Computed values

- OH-terminated α-cristobalite SiO2(101) with 4.9 single Si-OH groups per nm², band of the Si-O stretch of O bonded to Si and Ta (mixed with the motion of the slab's own bonds; one mode per cell) at the reacting site before the step Ta-O-H* + HfCl4 → Ta-O-HfCl3* + HCl (earlier: TaCl5 binds at O-H and loses Cl as HCl, then H2O replaces the grafted group's Cl with OH, releasing HCl (four times)), computational cell 1.6 nm² in area: r2SCAN+rVV10 (remark: not checked against measurements) I_IR per cell (E ⊥ surface) 450 km/mol